We ran HSE06 (partly with r2SCAN force constants) + T-matrix and Boltzmann transport on phosphorus at the oxygen position in α-Al₂O₃ (charge -1, no free-carrier scattering, averaged over directions) (remark: the same calculation in r2SCAN missed its lab check on dopants that give free carriers; the defect's scattering is probably a little low) and found that its threshold defect concentration (lowering the lattice thermal conductivity at 300 K by 10%) is 2.7e+19 cm⁻³ and its threshold defect concentration (lowering the lattice thermal conductivity at 300 K by 50%) is 4.4e+20 cm⁻³.
When wurtzite Al₀.₆₇Sc₀.₃₃N containing 8.33 at.% gallium relative to total cations (stress-free, one quasi-random Al28Sc16Ga4N48 cell, lowest unconstrained path found for polarization reversal in 48 formula units) is calculated with HSE06 on r2SCAN+rVV10 geometries (remark: not checked against measurements), the switching barrier is 62.3 meV per formula unit.
When CH₃C(C)CCH* on Ru(0001) is calculated with optB88-vdW//rev-vdW-DF2 (remark: the same calculation in rev-vdW-DF2 missed its lab check), the formation energy (against CH4(g) and H2(g)) is 4.19 eV.
When Al in place of Hf paired with a vacancy of O at the 180° domain wall on (100) in polar orthorhombic (Pca21) HfO2 (with the tetragonal pattern kept and the polar layers in register, charge +1, defect at (0, 0, 0) and (0.25, -0.25, 0.25) of the non-polar parent's cell, 3-fold O site, one defect per 51 Å² of wall) is calculated with r2SCAN on r2SCAN+rVV10 geometries (remark: not checked against measurements; the wall slides freely from some places; the fixed cell favours places midway through a step; uncorrected for its images' field, which can attract the wall), the binding energy to the wall (positive if they attract) is 0.218 eV.